Relaxed structures from a DFT study of As on In's site at the In core of the 30° Shockley partial in InP (F-43m)

They can include metastable forms and reference structures, such as a clean host or a free molecule. Learned potentials proposed many of the starting structures, and made any amorphous part.

The defect in the dipole's cell (AsIn287P288, charge +2), relaxed in r2SCAN:
576
Lattice="22.3452 -20.4671 0.9988 21.172 20.4671 -0.9253 0 0 16.707" pbc="T T T"
P 13.006 9.79 -0.41
In 27.539 7.228 -0.263
P 27.513 9.779 -0.258
In 15.433 10.63 -0.279
In 29.91 10.636 -0.342
P 15.467 13.198 -0.255
P 17.893 6.39 -0.232
P 25.139 6.377 -0.2
In 20.31 7.228 -0.197
P 20.284 9.784 -0.211
In 22.696 10.629 -0.206
P 22.7 13.185 -0.165
In 17.895 14.039 -0.175
In 25.106 14.036 -0.199
P 17.965 16.601 -0.082
P 25.129 16.59 -0.114
In 20.392 17.468 -0.058
In 15.86 0.442 0.032
In 22.948 0.415 0.02
P 13.522 -0.481 0.139
In 28.008 -2.977 0.228
In 13.55 -3.036 0.293
P 32.936 -3.745 0.356
In 11.178 -6.568 0.485
In 32.94 -6.343 0.481
P 11.228 -4.054 0.496
P 8.741 -7.291 0.621
In 6.348 -3.009 0.739
In 35.341 -2.952 0.853
P 6.39 -0.446 0.874
In 4.057 0.468 0.995
P 42.942 -0.438 1.103
In 40.556 0.436 1.167
P 4.406 3.003 1.247
P 35.457 -0.316 1.349
In 6.86 3.832 1.306
P 6.921 6.39 1.421
In 35.948 3.858 1.53
P 9.974 -0.64 1.632
P 35.945 6.403 1.561
In 9.36 7.203 1.616
P 11.891 2.92 1.716
P 33.512 2.958 1.716
In 31.143 7.279 1.698
P 31.136 9.819 1.73
In 11.796 10.664 1.661
In 14.301 3.825 1.841
P 14.243 6.383 1.76
P 28.756 6.4 1.824
In 16.667 7.229 1.847
P 16.652 9.79 1.819
In 26.308 10.63 1.837
P 19.181 2.977 1.949
P 26.416 2.972 1.949
In 28.792 3.853 1.874
P 21.521 6.378 1.899
In 23.929 7.228 1.888
P 23.902 9.782 1.88
In 19.074 10.632 1.877
P 19.093 13.192 1.916
P 26.305 13.184 1.875
In 21.509 14.043 1.933
P 31.507 -0.321 1.987
In 21.59 3.825 1.962
P 21.566 16.602 2.027
In 23.979 17.468 2
P 24.193 -0.44 2.106
In 12.244 0.409 2.142
In 19.349 0.428 2.13
In 26.585 0.424 2.063
P 16.949 -0.427 2.182
P 19.532 -17.476 2.299
In 21.947 -16.61 2.251
P 22.01 -14.053 2.337
In 24.429 -13.2 2.342
In 21.996 -6.393 2.339
P 21.935 -3.837 2.262
In 17.104 -2.98 2.298
In 24.346 -2.992 2.269
In 17.192 -13.208 2.399
P 17.194 -10.654 2.427
P 24.456 -10.638 2.372
In 19.606 -9.798 2.376
In 26.878 -9.789 2.417
P 19.584 -7.242 2.358
P 26.882 -7.22 2.385
In 14.754 -6.404 2.448
P 14.71 -3.848 2.408
P 29.283 -3.775 2.357
In 31.719 -2.934 2.426
As 33.577 0.711 2.412
In 29.306 -6.363 2.458
In 9.963 -3.104 2.478
P 31.727 -10.685 2.56
In 12.376 -9.818 2.566
P 12.359 -7.272 2.61
P 34.165 -7.219 2.593
In 7.534 -6.439 2.716
In 36.597 -6.394 2.813
P 7.56 -3.888 2.777
In 7.822 0.428 2.804
P 36.649 -3.812 2.898
In 39.111 -3.01 3.007
P 2.966 -0.439 3.102
P 39.324 -0.452 3.227
In 0.58 0.439 3.16
In 36.967 0.437 3.362
P 8.134 2.928 3.378
P 37.116 2.99 3.592
In 10.592 3.722 3.745
P 10.584 6.308 3.726
In 34.779 7.273 3.667
In 32.331 3.962 3.8
P 32.357 6.479 3.779
In 13.001 7.21 3.831
P 13.006 9.787 3.769
In 29.925 10.654 3.828
P 17.885 6.377 3.947
In 27.543 7.248 3.916
P 27.522 9.798 3.917
In 15.429 10.641 3.894
P 15.452 13.212 3.916
P 15.525 2.97 3.967
P 29.996 2.996 3.962
In 17.95 3.819 4.023
In 25.203 3.831 4.031
P 25.146 6.384 3.975
In 20.304 7.224 3.983
P 20.285 9.782 3.966
In 22.698 10.634 3.973
P 22.715 13.194 4.012
In 17.883 14.04 4.004
In 25.124 14.052 3.978
In 30.144 0.448 4.088
P 22.81 2.971 4.058
P 17.941 16.602 4.104
P 25.189 16.613 4.061
In 20.367 17.463 4.122
P 20.588 -0.436 4.203
P 27.782 -0.446 4.174
In 15.661 0.425 4.233
In 22.979 0.422 4.182
P 23.13 -17.472 4.338
In 25.554 -16.61 4.342
In 20.722 -2.988 4.344
In 18.353 -16.605 4.4
P 25.628 -14.053 4.435
In 20.806 -13.197 4.43
P 23.216 -7.236 4.434
In 18.38 -6.393 4.448
P 18.321 -3.84 4.378
P 25.579 -3.838 4.375
In 27.995 -2.994 4.422
P 13.222 -0.436 4.368
P 18.391 -14.052 4.477
In 28.054 -13.209 4.5
P 20.816 -10.641 4.463
P 28.091 -10.644 4.516
In 16.004 -9.798 4.526
In 23.233 -9.794 4.456
P 15.977 -7.249 4.518
In 25.635 -6.397 4.461
In 13.476 -2.987 4.475
P 13.602 -10.659 4.621
In 30.517 -9.802 4.627
P 30.533 -7.22 4.567
P 33.003 -3.748 4.56
In 11.115 -6.359 4.671
In 32.955 -6.348 4.661
P 11.059 -3.77 4.689
P 8.735 -7.262 4.795
In 6.434 -3.001 4.908
In 35.457 -3.011 5.02
P 6.732 -0.441 4.998
In 4.288 0.427 5.137
P 42.864 -0.442 5.285
In 40.481 0.435 5.363
P 4.443 2.981 5.413
P 35.804 -0.478 5.451
In 33.6 0.666 5.496
In 6.883 3.814 5.464
P 6.931 6.378 5.583
In 35.983 3.932 5.692
P 35.98 6.464 5.748
P 33.573 3.14 5.85
In 9.363 7.201 5.784
In 11.794 10.662 5.838
P 11.84 2.886 5.924
P 14.229 6.36 5.942
In 31.139 7.286 5.891
P 31.134 9.825 5.903
In 14.272 3.794 6.03
In 28.779 3.855 6.046
P 28.752 6.402 5.997
In 16.655 7.219 6.022
P 16.646 9.783 5.99
In 26.306 10.625 6.016
P 19.188 2.977 6.123
P 26.405 2.971 6.124
In 21.596 3.824 6.139
P 21.524 6.378 6.075
In 23.932 7.225 6.065
P 23.901 9.779 6.058
In 19.069 10.627 6.052
P 19.092 13.188 6.087
P 26.298 13.177 6.059
In 21.509 14.044 6.105
P 31.432 -0.418 6.163
P 21.57 16.603 6.192
In 23.982 17.477 6.158
P 16.971 -0.436 6.279
P 24.168 -0.443 6.288
In 19.365 0.427 6.265
In 26.554 0.422 6.255
In 21.931 -16.611 6.432
P 21.932 -3.836 6.446
In 24.342 -2.994 6.449
P 19.515 -17.478 6.48
P 22 -14.055 6.513
In 24.417 -13.198 6.52
P 24.446 -10.64 6.548
P 19.586 -7.232 6.542
In 21.998 -6.391 6.52
P 14.712 -3.857 6.534
P 29.26 -3.82 6.535
In 17.103 -2.987 6.453
In 17.219 -13.174 6.581
P 17.206 -10.627 6.613
In 19.617 -9.785 6.558
In 26.869 -9.8 6.597
P 26.867 -7.236 6.562
In 14.76 -6.41 6.604
In 29.289 -6.391 6.64
In 31.686 -2.965 6.591
In 12.103 0.401 6.564
P 31.727 -10.687 6.733
In 12.376 -9.823 6.702
P 12.362 -7.278 6.697
P 34.164 -7.225 6.779
In 7.528 -6.454 6.906
In 9.927 -3.103 6.918
In 36.597 -6.411 7.013
P 7.528 -3.908 6.999
P 36.651 -3.845 7.126
In 39.093 -3.001 7.204
P 2.993 -0.427 7.189
In 7.677 0.443 7.233
In 0.598 0.437 7.276
P 39.29 -0.443 7.447
In 36.919 0.468 7.606
P 8.087 2.962 7.582
P 9.93 -0.63 7.743
P 37.1 3.016 7.767
In 10.558 3.741 7.941
P 10.572 6.321 7.905
In 34.765 7.299 7.852
P 13.005 9.786 7.947
In 32.34 3.922 7.973
P 32.358 6.462 7.957
In 12.994 7.211 8.009
In 29.912 10.635 8.008
P 15.555 2.976 8.14
P 29.989 3.003 8.121
P 17.892 6.392 8.123
In 27.542 7.228 8.1
P 20.282 9.785 8.145
P 27.514 9.779 8.095
In 15.432 10.628 8.075
P 15.465 13.193 8.101
In 30.151 0.463 8.226
P 22.808 2.967 8.239
In 17.966 3.839 8.195
In 25.206 3.822 8.217
P 25.142 6.374 8.154
In 20.311 7.229 8.16
In 22.696 10.63 8.151
P 22.697 13.187 8.191
In 17.891 14.039 8.179
In 25.104 14.036 8.157
P 25.126 16.591 8.242
P 27.778 -0.443 8.335
P 17.962 16.6 8.277
In 20.388 17.468 8.297
P 20.544 -0.431 8.387
In 15.862 0.442 8.387
In 22.948 0.415 8.367
P 23.135 -17.476 8.504
In 25.562 -16.616 8.502
In 20.705 -2.982 8.521
P 13.524 -0.48 8.493
In 18.339 -16.607 8.585
P 25.63 -14.059 8.6
In 20.807 -13.2 8.612
P 20.82 -10.644 8.641
In 23.234 -9.797 8.636
P 23.216 -7.24 8.612
In 18.367 -6.385 8.628
In 25.632 -6.4 8.638
P 18.298 -3.83 8.557
P 25.576 -3.841 8.551
In 13.551 -3.035 8.647
In 27.99 -2.989 8.593
P 18.396 -14.053 8.656
In 28.06 -13.227 8.668
P 28.089 -10.66 8.691
In 15.99 -9.785 8.707
P 15.959 -7.233 8.7
P 30.528 -7.236 8.745
P 32.982 -3.755 8.732
P 13.577 -10.62 8.802
In 30.515 -9.813 8.804
In 11.179 -6.567 8.838
In 32.947 -6.343 8.84
P 11.229 -4.053 8.848
P 8.742 -7.292 8.972
In 6.346 -3.012 9.095
In 35.421 -2.938 9.203
P 6.385 -0.447 9.229
In 4.05 0.465 9.351
P 42.943 -0.439 9.451
In 40.554 0.428 9.519
P 35.615 -0.399 9.619
P 4.403 2.999 9.603
In 6.857 3.829 9.661
P 6.918 6.386 9.775
In 35.927 3.902 9.877
P 35.974 6.445 9.914
P 9.973 -0.641 9.987
P 33.526 3.123 10.031
In 9.357 7.198 9.97
In 11.792 10.662 10.017
P 11.89 2.92 10.07
P 14.242 6.383 10.115
In 31.144 7.29 10.06
P 31.136 9.83 10.084
In 14.301 3.825 10.195
In 28.814 3.833 10.242
P 28.763 6.388 10.177
In 16.665 7.231 10.202
In 23.935 7.224 10.245
P 16.65 9.792 10.177
P 23.905 9.779 10.234
In 19.071 10.634 10.232
In 26.312 10.629 10.193
P 26.307 13.183 10.229
P 31.269 -0.461 10.315
P 19.184 2.977 10.304
P 26.425 2.968 10.305
In 21.594 3.822 10.32
P 21.525 6.377 10.254
P 19.088 13.194 10.273
In 21.504 14.046 10.289
In 26.568 0.416 10.422
P 21.559 16.604 10.385
In 23.973 17.469 10.356
P 16.956 -0.424 10.537
P 24.176 -0.444 10.459
In 12.243 0.408 10.496
In 19.358 0.428 10.486
In 21.937 -16.618 10.606
P 21.928 -3.837 10.614
In 24.338 -2.995 10.621
P 19.525 -17.482 10.653
P 22.005 -14.061 10.69
In 24.423 -13.212 10.696
P 24.444 -10.653 10.726
In 19.614 -9.788 10.73
P 26.854 -7.252 10.738
P 19.585 -7.235 10.711
In 21.996 -6.392 10.692
P 29.229 -3.847 10.708
In 17.107 -2.977 10.652
In 31.642 -2.964 10.744
In 33.506 0.658 10.657
In 17.208 -13.182 10.754
P 17.205 -10.633 10.781
In 26.864 -9.813 10.77
In 14.756 -6.399 10.802
In 29.273 -6.408 10.812
P 14.713 -3.845 10.762
In 9.964 -3.106 10.832
P 31.725 -10.691 10.914
In 12.377 -9.811 10.923
P 12.36 -7.265 10.964
P 34.162 -7.226 10.954
In 7.538 -6.446 11.072
P 7.561 -3.894 11.132
In 36.595 -6.408 11.178
In 7.82 0.427 11.158
P 36.656 -3.844 11.272
In 39.104 -3.012 11.371
P 2.954 -0.438 11.459
In 0.563 0.435 11.521
P 39.359 -0.461 11.593
In 36.978 0.38 11.695
P 8.133 2.927 11.733
P 37.098 2.96 11.923
In 34.776 7.281 12.016
In 10.591 3.722 12.098
In 32.373 3.988 12.144
P 10.582 6.308 12.081
P 32.352 6.51 12.149
P 13.004 9.787 12.125
In 12.999 7.21 12.186
In 29.933 10.643 12.193
P 15.525 2.97 12.321
P 30.036 2.967 12.308
P 17.886 6.376 12.301
P 25.155 6.378 12.33
In 20.305 7.223 12.335
In 27.555 7.242 12.269
P 20.285 9.782 12.319
P 27.527 9.793 12.272
In 15.427 10.64 12.256
In 22.699 10.634 12.325
P 15.448 13.21 12.286
In 25.125 14.052 12.331
In 30.112 0.391 12.436
P 22.818 2.969 12.415
In 17.951 3.818 12.376
In 25.215 3.823 12.388
P 22.715 13.193 12.364
In 17.878 14.042 12.364
P 25.189 16.613 12.414
P 27.735 -0.457 12.545
P 17.933 16.604 12.472
In 20.359 17.464 12.483
P 20.598 -0.434 12.564
In 15.664 0.425 12.587
In 22.994 0.419 12.55
P 23.122 -17.476 12.694
In 18.32 -16.622 12.75
In 25.548 -16.615 12.697
P 25.56 -3.851 12.728
P 18.324 -3.837 12.734
In 20.725 -2.986 12.7
P 13.224 -0.436 12.721
P 18.392 -14.063 12.827
P 25.624 -14.058 12.79
In 20.802 -13.205 12.784
P 20.813 -10.647 12.817
In 23.228 -9.801 12.81
P 23.207 -7.244 12.788
In 18.383 -6.39 12.803
In 25.624 -6.407 12.814
In 13.477 -2.987 12.829
In 27.972 -3.001 12.764
In 28.051 -13.215 12.856
P 28.088 -10.651 12.871
In 16.007 -9.792 12.88
P 15.98 -7.243 12.873
P 30.529 -7.231 12.918
P 32.984 -3.738 12.888
P 13.606 -10.65 12.977
In 30.515 -9.807 12.982
In 11.116 -6.361 13.027
In 32.945 -6.328 13.008
P 11.06 -3.771 13.043
P 8.739 -7.27 13.154
In 6.435 -3.003 13.26
In 35.447 -2.988 13.367
P 6.729 -0.442 13.351
In 33.588 0.64 13.449
In 4.284 0.426 13.491
P 42.851 -0.441 13.657
In 40.459 0.427 13.741
P 35.821 -0.482 13.822
P 4.442 2.981 13.767
In 6.882 3.814 13.818
P 6.931 6.378 13.939
In 35.954 3.916 14.014
P 35.983 6.453 14.09
In 9.363 7.203 14.139
P 33.578 3.084 14.19
In 11.792 10.67 14.191
P 11.84 2.886 14.278
P 14.229 6.36 14.296
In 31.154 7.267 14.271
P 16.648 9.781 14.347
P 31.139 9.812 14.277
In 14.272 3.794 14.383
In 28.803 3.844 14.362
P 21.525 6.377 14.427
P 28.761 6.395 14.354
In 16.655 7.217 14.376
In 23.934 7.224 14.414
P 23.902 9.778 14.409
In 19.07 10.626 14.405
In 26.308 10.623 14.367
P 19.095 13.186 14.441
P 26.299 13.175 14.411
P 31.476 -0.39 14.506
P 19.189 2.976 14.477
P 26.422 2.968 14.483
In 21.598 3.823 14.492
In 21.511 14.043 14.458
P 21.572 16.602 14.545
In 23.984 17.477 14.511
P 16.973 -0.436 14.634
In 19.367 0.426 14.62
In 26.582 0.418 14.641
P 24.187 -0.44 14.666
P 19.503 -17.483 14.833
In 21.92 -16.615 14.787
P 21.934 -3.835 14.804
In 17.104 -2.988 14.808
In 24.345 -2.992 14.806
P 21.996 -14.058 14.869
In 17.216 -13.179 14.925
In 24.413 -13.201 14.875
P 24.443 -10.643 14.902
In 19.617 -9.786 14.911
In 26.866 -9.802 14.949
P 19.587 -7.232 14.897
P 26.862 -7.24 14.914
In 21.999 -6.39 14.875
P 14.712 -3.858 14.889
P 29.249 -3.825 14.874
In 31.656 -2.918 14.893
In 12.103 0.401 14.916
P 17.207 -10.63 14.965
In 14.76 -6.412 14.96
In 29.284 -6.391 14.982
P 31.727 -10.686 15.089
In 12.377 -9.826 15.058
P 12.362 -7.28 15.055
P 34.158 -7.215 15.127
In 7.53 -6.456 15.259
In 9.927 -3.104 15.272
In 36.587 -6.394 15.375
P 7.529 -3.909 15.352
P 36.626 -3.819 15.496
P 2.993 -0.427 15.546
In 39.076 -2.993 15.565
In 0.599 0.438 15.634
In 7.678 0.444 15.584
P 39.244 -0.435 15.846
In 36.857 0.493 15.924
P 8.089 2.963 15.934
P 9.931 -0.63 16.095
P 37.088 3.023 16.11
In 34.767 7.28 16.188
In 10.56 3.742 16.295
In 32.36 3.842 16.264
P 10.574 6.322 16.259
P 32.378 6.396 16.342
In 12.995 7.214 16.361
In 30.247 0.498 16.533
P 15.554 2.975 16.493
P 29.988 3.021 16.479
In 17.965 3.838 16.546
P 22.809 2.967 16.593
In 25.206 3.825 16.56
P 20.545 -0.431 16.745
P 27.869 -0.425 16.726
P 23.136 -17.474 16.857
In 18.34 -16.609 16.937
In 25.562 -16.614 16.855
P 18.299 -3.833 16.913
P 25.593 -3.83 16.908
In 20.705 -2.983 16.877
P 18.39 -14.056 17.007
P 25.631 -14.056 16.954
In 20.803 -13.199 16.966
In 28.06 -13.223 17.022
P 28.09 -10.655 17.045
P 20.821 -10.643 16.995
In 23.236 -9.793 16.991
P 23.224 -7.235 16.967
In 18.366 -6.389 16.982
In 25.642 -6.39 16.992
In 15.988 -9.795 17.058
P 15.957 -7.24 17.055
P 30.523 -7.227 17.095
P 13.577 -10.637 17.156
In 30.515 -9.808 17.158
